Simulation summary

Calculations on CaGeO₃ wollastonite (space group P-1) with HSE06 yield a calculated VBM–CBM gap of 5.4 eV.
Calculations on HgTl₅Te₂ (space group I4/mcm) with r2SCAN yield a calculated VBM–CBM gap of 0.0 eV.
With HSE06, we obtain for Ag₂In₂SiSe₆ (space group Cc) a calculated VBM–CBM gap of 1.4 eV. In the lab, it shows an optical gap of 1.68 eV (single crystal, 300 K).
With r2SCAN, we obtain for NbCoRu₂ (space group Amm2) a calculated VBM–CBM gap of 0.0 eV.